Simulation summary

compound, space group, functional, remark, energy per atom referenced to the Pa-3 structure [meV per atom]
CTe2, "Pbcn, no. 60", LDA, doubtful: it includes the strain energy of another functional's geometry, -12.08
molybdenum oxide MoO2, "C2/m, no. 12", OFR2, doubtful: it includes the strain energy of another functional's geometry, -4.34
zinc oxide ZnO2, "Fm-3m, no. 225", PET-OMAD-S (machine-learned potential), -, 584.2
stishovite (SiO2), "P42/mnm, no. 136", non-SCC DFTB (tight binding), -, -368.1
CO2, "Fm-3m, no. 225", N12-SX, doubtful: it includes the strain energy of another functional's geometry, 4227